[r²SCAN] amorphous InGaZnO4 of low density (4.75 g/cm³), Zn atom (bonded to 3 O; 3.82 Å from the defect) at an O vacancy (charge +2; the missing O was bonded to 3 In and 1 Ga; nearest metals In at 2.0 Å, Ga at 2.2 Å, In at 2.4 Å, In at 2.8 Å and Zn at 3.5 Å) (remark: such values missed their lab check; a learned potential made the glass): nuclear quadrupole coupling constant C_Q of ⁶⁷Zn = -45.7 MHz, η (EFG) = 0.88